With GFN1-xTB (tight binding), we obtain for SiGe₉ (I-4m2) (ε_[110] = -1.6%, uniaxial) a strain energy E_s of 1.362 meV atom⁻¹ and a uniaxial tensile stress (negative in compression) of -1.125 GPa. Calculations on IrPtSn4 (P4/mmm) (+1.6% biaxial strain in the (001) plane) with PET-OMat-S (machine-learned potential) yield a strain energy E_s of 4.684 meV atom⁻¹ and a mean in-plane stress σ_∥ (positive = tensile) of 2.071 GPa. With GFN1-xTB (tight binding), we obtain for AgCu₃Cl₄ (I-42m) (+1.6% equibiaxial strain in (001)) a strain energy E_s of 1.152 meV atom⁻¹ and a mean in-plane stress σ_∥ (positive = tensile) of 0.520 GPa. With PET-OMAD-S (machine-learned potential), we obtain for Y₂CS (R3m) (-1.5% equibiaxial strain in (11-20)) a strain energy E_s of 5.929 meV atom⁻¹ and a mean in-plane stress σ_∥ (positive = tensile) of -3.470 GPa. Calculations on CaAl2Te4 (P4/nbm) (+1% biaxial strain in the (001) plane) with GGA-PBEsol yield a strain energy E_s of 1.102 meV atom⁻¹ and a mean in-plane stress σ_∥ (positive = tensile) of 0.571 GPa. With r²SCAN+rVV10, we obtain for AlGaSeS (P3m1) (-3% equibiaxial strain in (0001)) a strain energy E_s of 18.87 meV atom⁻¹ and a mean in-plane stress σ_∥ (positive = tensile) of -4.539 GPa. Calculations on A15 AuTa₃ (ε_[001] = -0.5%, uniaxial) with MACE-MPA-0 (machine-learned potential) yield a strain energy E_s of 0.317 meV atom⁻¹ and a uniaxial tensile stress (negative in compression) of -1.155 GPa. Calculations on delafossite InAgO₂ (R-3m) (-1.6% equibiaxial strain in (11-20)) with r²SCAN-L yield a strain energy E_s of 6.883 meV atom⁻¹ and a mean in-plane stress σ_∥ (positive = tensile) of -4.128 GPa. With Buckingham (force field), we obtain for TiO₂-II (Pbcn) (-1.5% equibiaxial strain in (001)) a strain energy E_s of 5.882 meV atom⁻¹ and a mean in-plane stress σ_∥ (positive = tensile) of -6.459 GPa. Calculations on AlGaInN₃ (P3m1) (-1% equibiaxial strain in (11-20)) with GGA-PBEsol yield a strain energy E_s of 2.861 meV atom⁻¹ and a mean in-plane stress σ_∥ (positive = tensile) of -3.583 GPa. With GGA-PBEsol, we obtain for Bi2ScAlO6 (R3) (+1.5% biaxial strain in the (0001) plane) a strain energy E_s of 5.587 meV atom⁻¹ and a mean in-plane stress σ_∥ (positive = tensile) of 4.776 GPa. With PET-MAD-S 1.6 (machine-learned potential), we obtain for AlInN₂ (P3m1) (+0.5% equibiaxial strain in (11-20)) a strain energy E_s of 0.710 meV atom⁻¹ and a mean in-plane stress σ_∥ (positive = tensile) of 1.718 GPa.